Computed values

We ran vdW-DF on monoclinic ordered W0.25Mo0.75S0.75Se1.25 in Pm and found that its formation energy is -0.79 eV per atom.
We ran GGA-PBEsol on tetragonal ordered CaZr0.5Ti0.5O3 in P4/mmm (remark: doubtful: it includes the strain energy of another functional's geometry) and found that its formation energy is -3.20 eV per atom.
We ran GGA-PBEsol on hexagonal PtTe in P63/mmc and found that its formation energy is -0.21 eV per atom.
When orthorhombic AlB3N3Sb in Pmm2 is calculated with revPBE+D3(BJ), the formation energy is -0.06 eV per atom.
When orthorhombic ordered Ga0.5Al0.5P0.5Sb0.5 in Pmm2 is calculated with LDA, the formation energy is -0.26 eV per atom.
We ran LAK on trigonal Ca2NCl in P-3m1 and found that its formation energy is -1.72 eV per atom.
When monoclinic Ge3CO8 in C2 is calculated with r²SCAN (remark: doubtful: it includes the strain energy of another functional's geometry), the formation energy is -1.53 eV per atom.
When Cs2ClI in R-3m is calculated with MACE-MPA-0 (machine-learned potential), the formation energy is -1.86 eV per atom.
When orthorhombic Nb3HfSi4 in Pmmn is calculated with r²SCAN (remark: doubtful: it includes the strain energy of another functional's geometry), the formation energy is -0.36 eV per atom.
When orthorhombic MoTiSi2 in Pmm2 is calculated with TPSS (remark: doubtful: it includes the strain energy of another functional's geometry), the formation energy is -0.43 eV per atom.
We ran r²SCAN on W4Mo2Ir3Ag3 in Pm and found that its formation energy is 0.25 eV per atom.
We ran optB88-vdW on zinc-blende Si0.5Sn0.5 and found that its formation energy is 0.15 eV per atom.